1. the first transition state in the aqueous cleavage of the Si-C bond of SiF3-CH2SiH3 (a cluster model of SiC or SiCO) by F⁻ with NH4⁺, 3 further explicit waters, etchant at 1 mol/L, its parts already together, associative path; at this point: Si-F forms and Si-O forms: ωB97M-V/SMD//B3LYP-D4 Si(central)–C(leaving) Wiberg index 0.77, partial charge on the central Si from IAO population analysis 1.93 e, IAO charge q(C) of the leaving atom -1.14 e
2. intermediate in the aqueous cleavage of the Si-C bond of Si(OSiH3)2(OH)-CH3 (a cluster model of a low-k organosilicate) by two HF, 3 further explicit waters, etchant at 1 mol/L, its parts already together, associative path; at this point: adduct: ωB97M-V/SMD//B3LYP-D4 Si(central)–C(leaving) Wiberg index 0.78, partial charge on the central Si from IAO population analysis 1.82 e, IAO charge q(C) of the leaving atom -0.92 e, Si-F WBO (newly formed bond) 0.48
3. first transition state in the aqueous cleavage of the Si-C bond of SiF3-CH2NH2 (a cluster model of a low-k film, as made or after a plasma) by water, 3 further explicit waters, in pure water, associative path; at this point: Si-O forms and H transfer: ωB97M-V/SMD//B3LYP-D4 Si(central)–C(leaving) Wiberg index 0.80, partial charge on the central Si from IAO population analysis 1.95 e, IAO charge q(C) of the leaving atom -0.59 e, bond order (Wiberg) of the nascent Si–O bond 0.23
4. first transition state in the aqueous oxidation of the Si-C bond of Si(OSiH3)2(OH)-CH3 (a cluster model of a low-k organosilicate) by HO2⁻, 3 further explicit waters, etchant at 1 mol/L, multistep oxidation; at this point: Si-O forms: ωB97M-V/SMD//B3LYP-D4 Si(central)–C(leaving) Wiberg index 0.80, partial charge on the central Si from IAO population analysis 1.80 e, IAO charge q(C) of the leaving atom -0.92 e, bond order (Wiberg) of the nascent Si–O bond 0.16
5. first intermediate in the aqueous cleavage of the Si-C bond of Si(OH)2F-CH2SiH3 (a cluster model of SiC or SiCO) by NH2O⁻, 3 further explicit waters, etchant at 1 mol/L, associative path; at this point: adduct: ωB97M-V/SMD//B3LYP-D4 Si(central)–C(leaving) Wiberg index 0.72, partial charge on the central Si from IAO population analysis 1.82 e, IAO charge q(C) of the leaving atom -1.12 e
6. intermediate in the aqueous cleavage of the Si-C bond of Si(OH)3-CH2F (a cluster model of a low-k film, as made or after a plasma) by HF, 3 further explicit waters, etchant at 1 mol/L, associative path; at this point: adduct: ωB97M-V/SMD//B3LYP-D4 Si(central)–C(leaving) Wiberg index 0.72, partial charge on the central Si from IAO population analysis 1.82 e, IAO charge q(C) of the leaving atom -0.38 e, Si-F WBO (newly formed bond) 0.46
7. first transition state in the aqueous cleavage of the Si-C bond of Si(OH)2-CH2 in the ring Si(OH)2CH2(SiH2CH2) (a cluster model of SiC or SiCO) by F⁻, 3 further explicit waters, etchant at 1 mol/L, associative path; at this point: Si-F forms: ωB97M-V/SMD//B3LYP-D4 Si(central)–C(leaving) Wiberg index 0.74, partial charge on the central Si from IAO population analysis 1.70 e, IAO charge q(C) of the leaving atom -1.12 e, bond order (Wiberg) of the nascent Si–F bond 0.22
8. SiF3–C6H5 in an aqueous environment, before any attack on the bond shown by the dash: ωB97M-V/SMD//B3LYP-D4 Si(central)–C(leaving) Wiberg index 0.80, partial charge on the central Si from IAO population analysis 2.03 e, IAO charge q(C) of the leaving atom -0.51 e, highest occupied orbital eigenvalue εH -9.658 eV, lowest unoccupied MO energy (orbital may be spatially diffuse) 0.837 eV
9. second transition state in the aqueous cleavage of the Si-C bond of SiF3-C6H5 (a cluster model of a low-k film, as made or after a plasma) by acid hydrolysis with H3O⁺, 3 further explicit waters, etchant at 1 mol/L, associative path; at this point: Si-C breaks and 2 H transfers: ωB97M-V/SMD//B3LYP-D4 Si(central)–C(leaving) Wiberg index 0.58, partial charge on the central Si from IAO population analysis 1.96 e, IAO charge q(C) of the leaving atom -0.55 e
10. intermediate in the aqueous cleavage of the Si-C bond of Si(OH)3-C2H5 (a cluster model of a low-k film, as made or after a plasma) by acid hydrolysis with H3O⁺, 3 further explicit waters, etchant at 1 mol/L, dissociative path; at this point: with the bond broken and nothing in its place: ωB97M-V/SMD//B3LYP-D4 Si(central)–C(leaving) Wiberg index 0.07, partial charge on the central Si from IAO population analysis 1.97 e, IAO charge q(C) of the leaving atom -0.44 e
11. second intermediate in the aqueous cleavage of the Si-C bond of SiF3-CH=CH2 (a cluster model of a low-k film, as made or after a plasma) by F⁻, 3 further explicit waters, etchant at 1 mol/L, associative path; at this point: adduct: ωB97M-V/SMD//B3LYP-D4 Si(central)–C(leaving) Wiberg index 0.70, partial charge on the central Si from IAO population analysis 1.88 e, IAO charge q(C) of the leaving atom -0.57 e, Si-O WBO (newly formed bond) 0.34
12. third transition state in the aqueous cleavage of the Si-C bond of SiF3-CH2Si(OH)3 (a cluster model of SiC or SiCO) by HF2⁻, 3 further explicit waters, etchant at 1 mol/L, associative path; at this point: Si-C breaks and 3 H transfers: ωB97M-V/SMD//B3LYP-D4 Si(central)–C(leaving) Wiberg index 0.33, partial charge on the central Si from IAO population analysis 2.00 e, IAO charge q(C) of the leaving atom -1.22 e